{"formula": "Mn3FeO4F4", "sg": "No. 5", "xc": "r2SCAN+U", "theoretical lowest direct bandgap [eV]": 1.10}
{"formula": "Cs2PdF6", "sg": "No. 225", "xc": "r²SCAN", "theoretical lowest direct bandgap [eV]": 2.89}
{"formula": "Cs3VTe4", "sg": "No. 217", "xc": "HSE06", "theoretical lowest direct bandgap [eV]": 1.70}
{"formula": "AlP", "sg": "No. 136", "measured": "AlP (F-43m): density = 2.42 g/cm³; AlP (phase not stated): smallest direct gap = 3.62 eV (77 K)", "xc": "HSE06", "theoretical lowest direct bandgap [eV]": 2.58, "crystal density [g/cm³]": 2.24, "energy relative to competing phases [meV per atom]": 70}